Task: estimate the DFT-LDA result for tetragonal HfZrGa2(110) surface (No. 109) (slab thickness = 4.1 Å) (remark: doubtful: it includes the strain energy of another functional's geometry).
Answer: surface energy γ 1.98 J m-2

Q: What does DFT-LDA give for the (100) surface of Al3PAsSb (C2221) (8.7 Å film) (remark: doubtful: it includes the strain energy of another functional's geometry)?
A: The surface energy γ is 1.23 J m-2.

Q: What does DFT (PBEsol) give for monoclinic InGa2Al2P5(010) surface (No. 8) (slab thickness = 5.9 Å)?
A: The surface energy γ is 0.93 J m-2.

Q: What does PET-OMat-S (machine-learned potential) give for rhombohedral Sr2AuN(11-20) surface (No. 160) (slab thickness = 7.6 Å) (remark: doubtful)?
A: The surface energy γ is 0.50 J m-2.

Task: estimate the DFT (PBEsol) result for tetragonal Y5RhPd4(110) surface (No. 123) (slab thickness = 9.8 Å).
Answer: surface energy γ 1.16 J m-2

Q: What does r2SCAN meta-GGA give for rhombohedral KPF6(11-20) surface (No. 148) (slab thickness = 11.0 Å)?
A: The surface energy γ is 0.13 J m-2.

Q: What does MACE-MPA-0 (machine-learned potential) give for cubic AuCu(110) surface (No. 221) (slab thickness = 6.5 Å)?
A: The surface energy γ is 0.91 J m-2.

Task: estimate the DFT (PBEsol) result for rhombohedral YNi2Cu(11-20) surface (No. 166) (slab thickness = 8.1 Å).
Answer: surface energy γ 1.77 J m-2